Simulation summary

## amorphous InGaZnO4 of low density (4.75 g/cm³), O atom (neighbours Zn at 2.06 Å (which has 4 O), In at 2.07 Å (4 O), In at 2.09 Å (5 O)), defect-free, quenched sample 4, 1 eV broadening, energy scale calibrated to ZnO's measured peak
LAK with a full core hole on r²SCAN geometries results
remark: not checked against measurements; a learned potential made the glass
peak cross-section of the O K-edge absorption (1st of 3 peaks): 0.87 Mb
peak cross-section of the O K-edge absorption (2nd of 3 peaks): 0.60 Mb
peak cross-section of the O K-edge absorption (3rd of 3 peaks): 0.50 Mb